Simulation summary

| Compound | Space group | Functional | Density ρ [g/cm³] | E_coh [eV/atom] |
|---|---|---|---|---|
| BiSrNaO3 | Cc | r2SCAN+rVV10 | 6.33 | 4.39 |